SOGGA gives YCuTe2O8 (P-1, #2) a density of states N(E) averaged over approximately E_F ± 0.4 eV of 0.236 states/eV per atom.
DFT-LDA gives Ti6CoCuRh4 (I4/mmm) a density of states N(E) averaged over approximately E_F ± 0.4 eV of 1.259 states/eV per atom, a DOS spin polarization near E_F of 3.42 % and a maximum spin magnetic moment on a single atom of 0.557 μ_B.
DFT-LDA predicts that V2MoZn (Immm) has a density of states N(E) averaged over approximately E_F ± 0.4 eV of 0.971 states/eV per atom.
r²SCAN gives Ta4CoSi (tantalum cobalt silicide) (I422, #97) a density of states N(E) averaged over approximately E_F ± 0.4 eV of 0.792 states/eV per atom.
GGA-PBEsol predicts that PtAgC4N4 (Cmcm) (on the lattice of NiAgC4N4) has a density of states N(E) averaged over approximately E_F ± 0.4 eV of 0.278 states/eV per atom.
HISS+SOC predicts that BaCaMo4O8 (Amm2) has a density of states N(E) averaged over approximately E_F ± 0.4 eV of 0.205 states/eV per atom.
GGA-PBEsol predicts that Pd3PtAs8 (R-3) has a density of states N(E) averaged over approximately E_F ± 0.4 eV of 0.190 states/eV per atom, a Voigt–Reuss–Hill shear modulus of 67.28 GPa, a Hill Young's modulus E_H of 173.2 GPa, a largest normal-mode wavenumber at the simulation cell's Brillouin-zone center of 267.9 cm^-1, an alloy formation enthalpy from the Pa-3 parent compounds PtAs2 and PdAs2 of 0.800 meV atom⁻¹ and a Poisson's ratio ν_H in the Hill approximation of 0.287.
r2SCAN+SOC gives Ta4Ge3P (C2, #5) a density of states N(E) averaged over approximately E_F ± 0.4 eV of 0.630 states/eV per atom.